First-principles data

Task: estimate the PBEsol result for Pb3STeSe (C2/m) (+1.2% biaxial strain in the (100) plane) (remark: doubtful: the gap is so narrow that the bands may be inverted).
Answer: harmonic average of the effective mass of holes over crystal directions 0.114 m₀

Task: estimate the PBEsol result for K8Li3NaSb4 (Imm2).
Answer: harmonic average of the effective mass of holes over crystal directions 0.632 m₀

Q: What does EV93 give for GaLiSTe (Cc) (remark: doubtful)?
A: The harmonic average of the effective mass of holes over crystal directions is 0.628 m₀.

Task: estimate the r²SCAN+D3(BJ) result for C2F2O4Xe (C2/m) (at 1.5 gigapascals) (remark: doubtful).
Answer: harmonic average of the effective mass of holes over crystal directions 4.420 m₀

Q: What does rev-vdW-DF2 give for BrF4NO (I4cm) (at 1 gigapascals) (remark: doubtful: two programs disagree under rev-vdW-DF2)?
A: The harmonic average of the effective mass of holes over crystal directions is 6.095 m₀.

Task: estimate the PBEsol result for GaN6Sc2Y3 (Pmm2) (remark: doubtful: the gap is so narrow that the bands may be inverted).
Answer: harmonic average of the effective mass of holes over crystal directions 0.325 m₀

Q: What does HSE06 give for CuKSe (P4/nmm) (remark: doubtful)?
A: The harmonic average of the effective mass of holes over crystal directions is 0.540 m₀.

Q: What does r2SCAN give for AlIrLiTa (F-43m)?
A: The harmonic average of the effective mass of holes over crystal directions is 0.299 m₀.